Simulation summary

rev-vdW-DF2 gives SiH3SiHSiH3 on C6H6-precovered (1.8 nm⁻²) Si-terminated tetragonal MoSi2(112) (1.65 nm² surface supercell) (remark: this method missed its lab check on clean surfaces) an E_form using SiH4 gas and H2 gas as references of -0.95 eV.
hybrid DFT (HSE06) predicts that the O interstitial near the amorphous Al2O3/bixbyite In2O3(001) interface (7.5 Å into the bixbyite In2O3 from interface 1, bonded to 1 In + 2 O at charge +2, bonded to 4 In at charge -2, Fermi level at the VBM of bixbyite In2O3, against O2 molecules) (remark: one site in one model; not converged with the cell's size; not checked against measurements) has a formation energy of the defect with charge q = +2 of -0.34 eV.